1. aqueous cleavage of the Si-O bond of Si(OH)3-OH by F⁻ with NH4⁺, 3 extra explicit H2O, [preassociated etchant] = 1 M, associative mechanism: ωB97M-V/SMD//B3LYP-D4 (remark: this method missed its lab check) relative electronic energy of the pre-reactive complex (separated reactants set to zero) -58.8 kJ/mol, electronic energy of the Si–F bond-forming first transition state with respect to the separated reactants -25.9 kJ/mol, electronic energy of the intermediate (IM, adduct) relative to the separated-reactant asymptote -50.4 kJ/mol, E_elec(TS2, Si–O breaking and H transfer) − E_elec(separated reactants) -7.1 kJ/mol, electronic energy of the product complex relative to the isolated reactants -41.3 kJ/mol
2. the aqueous oxidation of the Si-Ge bond of SiH(GeH3)2-GeH3 (a cluster model of SiGe) by peracetic acid, 3 further explicit waters, etchant at 1 mol/L, multistep oxidation: ωB97M-V/SMD//B3LYP-D4 (remark: this method missed its lab check) relative electronic energy of the pre-reactive complex (separated reactants set to zero) -33.3 kJ/mol, electronic energy of the first transition state (Si–O bond formation with 2 hydrogen transfers) with respect to the isolated reactants 44.7 kJ/mol, electronic energy of the intermediate (IM, adduct) relative to the separated-reactant asymptote 42.9 kJ/mol, electronic energy of the second transition state relative to the separated reactants (Ge-O forms, Si-Ge breaks, O-O breaks and 2 H transfers) 69.9 kJ/mol, electronic energy of the product complex relative to the isolated reactants -455.3 kJ/mol
3. the aqueous cleavage of the Si-O bond of SiF3-OSi(CH3)3 (a cluster model of a silylated oxide or low-k film) by water, 3 further explicit waters, in pure water, associative path: ωB97M-V/SMD//B3LYP-D4 (remark: this method missed its lab check) relative electronic energy of the pre-reactive complex (separated reactants set to zero) -23.7 kJ/mol, electronic energy of the first transition state relative to the separated reactants (2 Si-O bonds form) 14.6 kJ/mol, electronic energy of adduct IM1 with respect to the separated reactants -39.3 kJ/mol, E_elec(TS2, Si–O breaking and H transfer) − E_elec(separated reactants) -4.9 kJ/mol, E_elec rel. to isolated reactants (2nd intermediate, adduct) -37.1 kJ/mol, third-step (H transfer) transition-state electronic energy relative to the reactants at infinite separation -20.5 kJ/mol
4. the aqueous cleavage of the B-O bond of B(OH)2-OSi(OH)3 (a cluster model of borosilicate glass) by water, 3 further explicit waters, in pure water, associative path: ωB97M-V/SMD//B3LYP-D4 (remark: this method missed its lab check) relative electronic energy of the pre-reactive complex (separated reactants set to zero) -47.9 kJ/mol, electronic energy of the B–O bond-forming first transition state with respect to the separated reactants -22.4 kJ/mol, electronic energy of adduct IM1 with respect to the separated reactants -27.9 kJ/mol, electronic energy of the second transition state (hydrogen transfer) with respect to the isolated reactants -7.2 kJ/mol, E_elec rel. to isolated reactants (2nd intermediate, adduct) -9.8 kJ/mol, E_elec of the B–O cleavage/H-transfer transition state TS3 relative to the sum of the isolated reactant energies 4.7 kJ/mol
5. aqueous cleavage of the Ge-Ge bond of GeH2(GeH3)-GeH3 (a cluster model of germanium) by two HF, adduct-free direct pathway, 1 M etchant as a preformed complex, 3 added explicit waters: ωB97M-V/SMD//B3LYP-D4 (remark: this method missed its lab check) relative electronic energy of the pre-reactive complex (separated reactants set to zero) -25.4 kJ/mol, electronic energy of the transition state relative to the separated reactants (Ge-F forms, Ge-Ge breaks and 5 H transfers) 118.5 kJ/mol, electronic energy of the product complex relative to the isolated reactants -14.2 kJ/mol
6. wet-etch step in which aqueous F⁻ breaks the Si-C bond of the SiC or SiCO model cluster Si(CH2SiH3)2F-CH2SiH3, 3 extra explicit H2O, [etchant] = 1 M, associative pathway: ωB97M-V/SMD//B3LYP-D4 (remark: this method missed its lab check) relative electronic energy of the pre-reactive complex (separated reactants set to zero) -27.0 kJ/mol, electronic energy of the Si–F bond-forming first transition state with respect to the separated reactants -30.1 kJ/mol, electronic energy of the intermediate (IM, adduct) relative to the separated-reactant asymptote -40.2 kJ/mol, electronic energy of the second transition state (Si–C bond breaking with 2 hydrogen transfers) with respect to the isolated reactants 94.8 kJ/mol, electronic energy of the product complex relative to the isolated reactants -127.2 kJ/mol
7. aqueous cleavage of the B-N bond of B(OH)2-NHB(NH2)2 (a cluster model of boron nitride) by HF, 3 extra explicit H2O, [etchant] = 1 M, associative pathway: ωB97M-V/SMD//B3LYP-D4 (remark: this method missed its lab check) relative electronic energy of the pre-reactive complex (separated reactants set to zero) -54.8 kJ/mol, electronic energy of the B–F bond-forming first transition state with respect to the separated reactants -5.2 kJ/mol, electronic energy of the intermediate (IM, adduct) relative to the separated-reactant asymptote -78.0 kJ/mol, electronic energy of TS2 (B-N bond cleavage) relative to the separated reactants -53.9 kJ/mol, electronic energy of the product complex relative to the isolated reactants -82.0 kJ/mol
8. the aqueous cleavage of the Si-H bond of Si(GeH3)F2-H (a cluster model of SiGe) by F⁻, 3 further explicit waters, etchant at 1 mol/L, associative path: ωB97M-V/SMD//B3LYP-D4 (remark: this method missed its lab check) relative electronic energy of the pre-reactive complex (separated reactants set to zero) -23.1 kJ/mol, electronic energy of adduct IM1 with respect to the separated reactants -82.3 kJ/mol, electronic energy of the second transition state relative to the separated reactants (Si-O forms and Si-F breaks) -14.1 kJ/mol, E_elec rel. to isolated reactants (2nd intermediate, adduct) -44.1 kJ/mol, E_el(TS3, Si–F forming) − E_el(separated reactants) -13.9 kJ/mol, electronic energy change from the isolated reactants to intermediate 3 (adduct) -56.3 kJ/mol
9. aqueous wet-etch step in which HF breaks the Ge-H bond of Ge(GeH3)F2-H (a cluster model for germanium), 3 extra explicit H2O, [etchant] = 1 M, associative pathway: ωB97M-V/SMD//B3LYP-D4 (remark: this method missed its lab check) relative electronic energy of the pre-reactive complex (separated reactants set to zero) -23.4 kJ/mol, TS1 electronic energy relative to infinitely separated reactants (Ge-F bond forming, H transferring) -21.9 kJ/mol, electronic energy of the intermediate (IM, adduct) relative to the separated-reactant asymptote -30.9 kJ/mol, E_el(TS2, Ge–H breaking and H transfer) − E_el(separated reactants) 74.1 kJ/mol, electronic energy of the product complex relative to the isolated reactants -38.7 kJ/mol
10. the aqueous cleavage of the Si-N bond of Si(NH2)(OH)2-NHSiH3 (a cluster model of silicon nitride) by HF with H3O⁺, 3 further explicit waters, etchant at 1 mol/L, its parts already together, associative path: ωB97M-V/SMD//B3LYP-D4 (remark: this method missed its lab check) relative electronic energy of the pre-reactive complex (separated reactants set to zero) -96.4 kJ/mol, electronic energy of the Si–F bond-forming first transition state with respect to the separated reactants -80.5 kJ/mol, electronic energy of adduct IM1 with respect to the separated reactants -141.5 kJ/mol, electronic energy of the second transition state (hydrogen transfer) with respect to the isolated reactants -126.2 kJ/mol, E_elec rel. to isolated reactants (2nd intermediate, adduct) -162.1 kJ/mol, electronic energy of the product complex relative to the isolated reactants -199.3 kJ/mol
11. the aqueous cleavage of the Si-O bond of Si(OSiH3)F2-OSiH3 (a cluster model of SiO2) by HF, 3 further explicit waters, etchant at 1 mol/L, associative path: ωB97M-V/SMD//B3LYP-D4 (remark: this method missed its lab check) relative electronic energy of the pre-reactive complex (separated reactants set to zero) -30.2 kJ/mol, electronic energy of the first transition state (Si–F bond formation with 2 hydrogen transfers) with respect to the isolated reactants -20.7 kJ/mol, electronic energy of adduct IM1 with respect to the separated reactants -51.5 kJ/mol, electronic energy of the second transition state (hydrogen transfer) with respect to the isolated reactants -26.7 kJ/mol, E_elec rel. to isolated reactants (2nd intermediate, adduct) -28.6 kJ/mol, electronic energy of TS3 (Si-O bond cleavage) relative to the separated reactants -17.8 kJ/mol
12. the aqueous cleavage of the Si-O bond of Si(OH)3-OH by HF2⁻, 3 further explicit waters, etchant at 1 mol/L, associative path: ωB97M-V/SMD//B3LYP-D4 (remark: this method missed its lab check) relative electronic energy of the pre-reactive complex (separated reactants set to zero) -63.2 kJ/mol, TS1 electronic energy relative to infinitely separated reactants (Si-F bond forming, H transferring) -16.5 kJ/mol, electronic energy of adduct IM1 with respect to the separated reactants -44.1 kJ/mol, electronic energy ΔE of the second TS (transfer of 2 H) measured from the separated reactants -28.9 kJ/mol, E_elec rel. to isolated reactants (2nd intermediate, adduct) -49.5 kJ/mol, electronic energy of TS3 (Si-O bond cleavage) relative to the separated reactants -39.8 kJ/mol
13. aqueous oxidation of the Ge-Ge bond of GeH2(GeH3)-GeH3 (a cluster model of germanium) by H2O2 with F⁻, extra explicit H2O: 3, etchant: 1 M and preassociated, oxidation: single-step: ωB97M-V/SMD//B3LYP-D4 (remark: this method missed its lab check) relative electronic energy of the pre-reactive complex (separated reactants set to zero) -25.5 kJ/mol, electronic energy of the product complex relative to the isolated reactants -372.2 kJ/mol
14. Ge(OH)3-OGe(OH)3 + 2 HF reaction (aqueous, Ge-O cleavage, GeO2 cluster model), 3 extra explicit H2O, [preassociated etchant] = 1 M, associative mechanism: ωB97M-V/SMD//B3LYP-D4 (remark: this method missed its lab check) relative electronic energy of the pre-reactive complex (separated reactants set to zero) -62.8 kJ/mol, electronic energy of the first transition state (Ge–F bond formation with 2 hydrogen transfers) with respect to the isolated reactants -39.6 kJ/mol, electronic energy of adduct IM1 with respect to the separated reactants -64.5 kJ/mol, electronic energy of the second transition state (hydrogen transfer) with respect to the isolated reactants -58.0 kJ/mol, E_elec rel. to isolated reactants (2nd intermediate, adduct) -62.8 kJ/mol, electronic energy of TS3 (Ge-O bond cleavage) relative to the separated reactants -52.9 kJ/mol
15. aqueous cleavage of the Si-Si bond of Si(SiH3)(CH3)(OH)-SiH3 (a cluster model of silicon with carbon) by water, 3 additional explicit water molecules, pure water, direct pathway without an adduct: ωB97M-V/SMD//B3LYP-D4 (remark: this method missed its lab check) relative electronic energy of the pre-reactive complex (separated reactants set to zero) -31.8 kJ/mol, electronic energy of the first transition state relative to the separated reactants (Si-O forms, Si-Si breaks and H transfer) 56.5 kJ/mol, electronic energy of the intermediate (bond cleaved, new group on the center) relative to the separated reactants 36.5 kJ/mol, electronic energy ΔE of the second TS (transfer of 2 H) measured from the separated reactants 46.4 kJ/mol, electronic energy of the product complex relative to the isolated reactants -129.3 kJ/mol
16. Si nitride Si-N bond cleavage by HF2⁻ (Si(NH2)F2-NH2 cluster, aqueous phase), 3 extra explicit H2O, [etchant] = 1 M, associative pathway: ωB97M-V/SMD//B3LYP-D4 (remark: this method missed its lab check) relative electronic energy of the pre-reactive complex (separated reactants set to zero) -29.2 kJ/mol, electronic energy of the Si–F bond-forming first transition state with respect to the separated reactants -19.6 kJ/mol, electronic energy of adduct IM1 with respect to the separated reactants -72.4 kJ/mol, electronic energy ΔE of the second TS (transfer of 2 H) measured from the separated reactants -48.8 kJ/mol, E_elec rel. to isolated reactants (2nd intermediate, adduct) -111.8 kJ/mol, E_el(TS3, Si–F forming) − E_el(separated reactants) -74.1 kJ/mol
17. aqueous-phase reaction of HO2⁻ with the silicon cluster model SiH(SiH3)2-SiH3 that breaks the Si–Si bond but not the O–O bond, 3 extra explicit H2O, [etchant] = 1 M, associative pathway: ωB97M-V/SMD//B3LYP-D4 (remark: this method missed its lab check) relative electronic energy of the pre-reactive complex (separated reactants set to zero) -33.9 kJ/mol, electronic energy of the Si–O bond-forming first transition state with respect to the separated reactants -26.4 kJ/mol, electronic energy of the intermediate (IM, adduct) relative to the separated-reactant asymptote -34.0 kJ/mol, electronic energy of the second transition state relative to the separated reactants (Si-Si breaks and H transfer) 27.1 kJ/mol, electronic energy of the product complex relative to the isolated reactants -81.1 kJ/mol
18. Si nitride Si-N bond cleavage by NH2O⁻ (SiF3-NHSiH3 cluster, aqueous phase), 3 extra explicit H2O, [etchant] = 1 M, associative pathway: ωB97M-V/SMD//B3LYP-D4 (remark: this method missed its lab check) relative electronic energy of the pre-reactive complex (separated reactants set to zero) -65.5 kJ/mol, TS1 electronic energy relative to infinitely separated reactants (Si-N bond forming, H transferring) -49.5 kJ/mol, electronic energy of adduct IM1 with respect to the separated reactants -107.6 kJ/mol, electronic energy of the second transition state relative to the separated reactants (Si-O forms and Si-N breaks) -83.5 kJ/mol, E_elec rel. to isolated reactants (2nd intermediate, adduct) -147.3 kJ/mol, E_el(TS3, Si–O forming) − E_el(separated reactants) -106.1 kJ/mol
19. aqueous cleavage of the Ge-H bond of GeH(GeH3)2-H (a cluster model of germanium) by two HF, adduct-free direct pathway, 1 M etchant as a preformed complex, 3 added explicit waters: ωB97M-V/SMD//B3LYP-D4 (remark: this method missed its lab check) relative electronic energy of the pre-reactive complex (separated reactants set to zero) -27.6 kJ/mol, electronic energy of the transition state relative to the separated reactants (Ge-F forms, Ge-H breaks and 4 H transfers) 88.2 kJ/mol, electronic energy of the product complex relative to the isolated reactants -16.3 kJ/mol
20. the aqueous cleavage of the Zn-O bond of Zn(OH)(H2O)2-OZn(OH)(H2O)2 (a cluster model of an oxide of In, Ga, Zn or Sn, such as IGZO or ITO) by H2SO4, 3 further explicit waters, etchant at 1 mol/L, its parts already together, a path on which the metal first binds the new group: ωB97M-V/SMD//B3LYP-D4 (remark: this method missed its lab check; includes the metal's uptake of water; the metal may hold too few waters; forms with a further bridge, which can be much lower, were left out) relative electronic energy of the pre-reactive complex (separated reactants set to zero) -196.8 kJ/mol, electronic energy of the Zn–O bond-forming first transition state with respect to the separated reactants -192.8 kJ/mol, ΔE_el of the intermediate vs. separated reactants (scissile bond intact, new non-aqua ligand on the metal) -210.2 kJ/mol, E_elec(TS2, Zn–O breaking and H transfer) − E_elec(separated reactants) -167.3 kJ/mol, electronic energy of the product complex relative to the isolated reactants -177.0 kJ/mol
21. the aqueous cleavage of the Si-N bond of Si(NH2)2F-N(SiH3)2 (a cluster model of silicon nitride) by OH⁻, 3 further explicit waters, etchant at 1 mol/L, associative path: ωB97M-V/SMD//B3LYP-D4 (remark: this method missed its lab check) relative electronic energy of the pre-reactive complex (separated reactants set to zero) -35.6 kJ/mol, TS1 electronic energy relative to infinitely separated reactants (Si-O bond forming, H transferring) -26.1 kJ/mol, electronic energy of the intermediate (IM, adduct) relative to the separated-reactant asymptote -101.6 kJ/mol, electronic energy of TS2 (Si-N bond cleavage) relative to the separated reactants -42.3 kJ/mol, electronic energy of the product complex relative to the isolated reactants -99.5 kJ/mol
22. aqueous cleavage of the Hf-O bond of Hf(OH)3-OY(OH)2(H2O) (a cluster model of doped or mixed HfO2) by HF with H3O⁺, with 3 extra waters treated explicitly, 1 mol L⁻¹ preassembled etchant, metal first coordinates the incoming group: ωB97M-V/SMD//B3LYP-D4 (remark: this method missed its lab check; includes the metal's uptake of water; the metal may hold too few waters; forms with a further bridge, which can be much lower, were left out) relative electronic energy of the pre-reactive complex (separated reactants set to zero) -280.3 kJ/mol, electronic energy of the Hf–F bond-forming first transition state with respect to the separated reactants -247.9 kJ/mol, electronic energy of INT1 (scissile bond intact, new group other than water bound to the metal) relative to the isolated reactants -321.7 kJ/mol, electronic energy ΔE of the second TS (transfer of 2 H) measured from the separated reactants -262.9 kJ/mol, IM2 electronic energy vs. isolated reactants (non-water ligand added to metal, target bond unbroken) -280.6 kJ/mol, electronic energy of TS3 (Hf-O bond cleavage) relative to the separated reactants -265.4 kJ/mol
23. the aqueous cleavage of the Si-C bond of Si(OH)3-CH2SiH3 (a cluster model of SiC or SiCO) by acid hydrolysis with H3O⁺, 3 further explicit waters, etchant at 1 mol/L, dissociative path: ωB97M-V/SMD//B3LYP-D4 (remark: this method missed its lab check; probably too high, as the hydronium must stay beside the bond) relative electronic energy of the pre-reactive complex (separated reactants set to zero) -40.6 kJ/mol, electronic energy of the first transition state relative to the separated reactants (H transfer) 99.8 kJ/mol, electronic energy of the first intermediate relative to the separated reactants (with the bond whole) 80.6 kJ/mol, E_elec(TS2, Si–C breaking and H transfer) − E_elec(separated reactants) 93.1 kJ/mol, electronic energy of the second intermediate relative to the separated reactants (with the bond broken and nothing in its place) 71.9 kJ/mol, third-step (H transfer) transition-state electronic energy relative to the reactants at infinite separation 73.3 kJ/mol
24. wet-chemical Si-Ge bond oxidation in SiGe (Si(GeH3)(OH)2-GeH3 cluster) by aqueous H2O2 containing HF, stepwise oxidation mechanism, with 3 additional explicit waters, etchant as a preformed complex at 1 M: ωB97M-V/SMD//B3LYP-D4 (remark: this method missed its lab check) relative electronic energy of the pre-reactive complex (separated reactants set to zero) -47.4 kJ/mol, electronic energy of the first transition state (Si–O bond formation with 3 hydrogen transfers) with respect to the isolated reactants 23.7 kJ/mol, electronic energy of the intermediate (IM, adduct) relative to the separated-reactant asymptote -5.6 kJ/mol, electronic energy of the second transition state relative to the separated reactants (Ge-O forms, Si-Ge breaks, O-O breaks and H transfer) 40.4 kJ/mol, electronic energy of the product complex relative to the isolated reactants -521.0 kJ/mol
25. Ta-O cleavage by aqueous HO2⁻ (O-O bond preserved) in a TaO(OH)2-OTaO(OH)2 cluster representing Ta2O5, 3 added explicit waters, c(etchant) = 1 mol/L, via initial addition of the new group to the metal: ωB97M-V/SMD//B3LYP-D4 (remark: this method missed its lab check; includes the metal's uptake of water; the metal may hold too few waters; forms with a further bridge, which can be much lower, were left out) relative electronic energy of the pre-reactive complex (separated reactants set to zero) -169.3 kJ/mol, electronic energy of the Ta–O bond-forming first transition state with respect to the separated reactants -172.8 kJ/mol, electronic energy of INT1 (scissile bond intact, new group other than water bound to the metal) relative to the isolated reactants -200.1 kJ/mol, electronic energy of the second transition state (hydrogen transfer) with respect to the isolated reactants -187.8 kJ/mol, IM2 electronic energy vs. isolated reactants (non-water ligand added to metal, target bond unbroken) -188.1 kJ/mol, electronic energy of the third transition state relative to the separated reactants (Ta-O forms and 2 H transfers) -179.2 kJ/mol
26. aqueous cleavage of the Si-O bond of SiF3-OSO2OH (a cluster model of SiO2 in sulfuric acid) by HF, 3 extra explicit H2O, [etchant] = 1 M, associative pathway: ωB97M-V/SMD//B3LYP-D4 (remark: this method missed its lab check) relative electronic energy of the pre-reactive complex (separated reactants set to zero) -93.5 kJ/mol, electronic energy of the first transition state (Si–F bond formation with 2 hydrogen transfers) with respect to the isolated reactants -82.4 kJ/mol, electronic energy of the intermediate (IM, adduct) relative to the separated-reactant asymptote -129.2 kJ/mol, electronic energy of the product complex relative to the isolated reactants -127.6 kJ/mol
27. aqueous cleavage of the Si-Si bond of SiF-Si under the dimer of a nine-atom cage cut from Si(100) and capped with H (a cluster model of silicon) by F⁻, 3 extra explicit H2O, [etchant] = 1 M, associative pathway: ωB97M-V/SMD//B3LYP-D4 (remark: this method missed its lab check) relative electronic energy of the pre-reactive complex (separated reactants set to zero) -35.3 kJ/mol, electronic energy of the Si–F bond-forming first transition state with respect to the separated reactants -36.3 kJ/mol, electronic energy of adduct IM1 with respect to the separated reactants -51.0 kJ/mol, INT2 electronic energy relative to infinitely separated reactants (bond broken, new substituent on the central atom) -12.4 kJ/mol, electronic energy of the third intermediate relative to the separated reactants (with the bond broken and a new group on the center) -13.4 kJ/mol, relative electronic energy of the H-transfer transition state TS4 (separated reactants as zero) -5.3 kJ/mol
28. aqueous cleavage of the Si-O bond of SiH(SiH3)2-OH (a cluster model of silicon) by F⁻, 3 extra explicit H2O, [etchant] = 1 M, associative pathway: ωB97M-V/SMD//B3LYP-D4 (remark: this method missed its lab check) relative electronic energy of the pre-reactive complex (separated reactants set to zero) -45.5 kJ/mol, electronic energy of the Si–F bond-forming first transition state with respect to the separated reactants -27.7 kJ/mol, electronic energy of the intermediate (IM, adduct) relative to the separated-reactant asymptote -37.9 kJ/mol, electronic energy of the second transition state (Si–O bond breaking with 2 hydrogen transfers) with respect to the isolated reactants 25.0 kJ/mol, electronic energy of the product complex relative to the isolated reactants -39.8 kJ/mol
29. the aqueous cleavage of the Si-N bond of Si(NH2)3-NH2 (a cluster model of silicon nitride) by HF2⁻ with NH4⁺, 3 further explicit waters, etchant at 1 mol/L, its parts already together, associative path: ωB97M-V/SMD//B3LYP-D4 (remark: this method missed its lab check) relative electronic energy of the pre-reactive complex (separated reactants set to zero) -65.7 kJ/mol, electronic energy of the Si–F bond-forming first transition state with respect to the separated reactants -49.7 kJ/mol, electronic energy of adduct IM1 with respect to the separated reactants -104.4 kJ/mol, electronic energy of the second transition state (hydrogen transfer) with respect to the isolated reactants -83.5 kJ/mol, E_elec rel. to isolated reactants (2nd intermediate, adduct) -109.5 kJ/mol, electronic energy of TS3 (Si-N bond cleavage) relative to the separated reactants -56.9 kJ/mol
30. aqueous cleavage of the Si-N bond of Si(NH2)2-NH in the ring Si(NH2)2NH(SiH2NH) (a cluster model of silicon nitride) by water, +3 explicit H2O, pure H2O, associative: ωB97M-V/SMD//B3LYP-D4 (remark: this method missed its lab check) relative electronic energy of the pre-reactive complex (separated reactants set to zero) -34.2 kJ/mol, TS1 electronic energy relative to infinitely separated reactants (Si-O bond forming, H transferring) 25.8 kJ/mol, electronic energy of adduct IM1 with respect to the separated reactants -82.4 kJ/mol, electronic energy of the second transition state (hydrogen transfer) with respect to the isolated reactants -62.5 kJ/mol, E_elec rel. to isolated reactants (2nd intermediate, adduct) -74.5 kJ/mol, E_elec of the Si–N cleavage/H-transfer transition state TS3 relative to the sum of the isolated reactant energies -71.5 kJ/mol
31. aqueous cleavage of the Si-N bond of Si(NH2)2-NH in the ring Si(NH2)2NH(SiH2NH)2 (a cluster model of silicon nitride) by F⁻, 3 extra explicit H2O, [etchant] = 1 M, associative pathway: ωB97M-V/SMD//B3LYP-D4 (remark: this method missed its lab check) relative electronic energy of the pre-reactive complex (separated reactants set to zero) -42.3 kJ/mol, electronic energy of the Si–F bond-forming first transition state with respect to the separated reactants -20.9 kJ/mol, electronic energy of adduct IM1 with respect to the separated reactants -34.9 kJ/mol, electronic energy of the second transition state (hydrogen transfer) with respect to the isolated reactants 4.6 kJ/mol, E_elec rel. to isolated reactants (2nd intermediate, adduct) -6.0 kJ/mol, electronic energy change from the isolated reactants to intermediate 3 (adduct) -7.8 kJ/mol
32. wet-etch reaction in which HF in water breaks the Si-Si bond of silicon modeled as a Si(OH)F2-SiH3 cluster, 3 extra explicit H2O, [etchant] = 1 M, associative pathway: ωB97M-V/SMD//B3LYP-D4 (remark: this method missed its lab check) relative electronic energy of the pre-reactive complex (separated reactants set to zero) -29.9 kJ/mol, electronic energy of the first transition state (Si–F bond formation with 2 hydrogen transfers) with respect to the isolated reactants -20.8 kJ/mol, electronic energy of adduct IM1 with respect to the separated reactants -49.5 kJ/mol, electronic energy of the second transition state (Si–Si bond breaking) with respect to the isolated reactants 42.6 kJ/mol, INT2 electronic energy relative to infinitely separated reactants (bond broken, new substituent on the central atom) 31.4 kJ/mol, third transition-state electronic energy for 3 hydrogen transfers, referenced to infinitely separated reactants 33.8 kJ/mol